First-principles data

Mo4Al2CO (P-3m1); SCAN; density of states at the Fermi level 0.675 states/eV per atom
β-cobalt aluminide; PET-OMAD-S (machine-learned potential) (remark: without LO-TO splitting); highest zone-center phonon frequency 335 cm-1
SrSnO3 (strontium stannate) (Imma), (001) biaxial strain, ε = -3%; GGA-PBEsol; lowest optical phonon at the zone centre (negative if imaginary) 98.96 cm⁻¹; mean electronic relative permittivity 4.329; long-wavelength refractive index (mean over directions) 2.081
AlTaO4 (aluminum tantalate) (Cmc21), (001) in-plane biaxial strain of +2.25%, no out-of-plane cell relaxation; GGA-PBE; calculated smallest direct gap 2.981 eV
39R-silicon carbide, ε = +2.25% along [0001], all other strain components zero; GGA-PBEsol; hole mass (harmonic mean over directions) 0.702 m_e; energy relative to the unstrained cell 8.574 meV/atom; uniaxial stress, positive in tension 11.67 GPa; vs lab value: unstrained SiC (alpha, wurtzite, P63mc): hole mass 1 m_e (300 K)
LiSbO2 (P3m1); r²SCAN+D3(BJ) (remark: doubtful: it relaxed to a cell whose proportions differ from the given one's by over 8%); volume 15.7 Å³/atom
LuCuNiGe2 (P4/nmm); GGA-PBE; volume 16.3 Å³/atom
In2AlN3 (Imm2), uniaxial strain ε = -1.2% along [001]; GGA-PBEsol; volume 13.6 Å³/atom
AgLi5AlSn (R3m), uniaxial strain ε = -2.4% along [0001]; PET-OMAD-S (machine-learned potential); volume 16.3 Å³/atom
Na3Bi2 (C2/c), -2.4% uniaxial strain along [100]; DFT-LDA; volume 28.1 Å³/atom
MoCo2Al (P4/mmm); r²SCAN; density of states within about 0.2 eV of the Fermi level 0.411 states/eV per atom; mean Fermi velocity 4.491 10⁵ m/s
ordered Ga0.5Al0.5P (R3m); GFN1-xTB (tight binding); volume 21.9 Å³/atom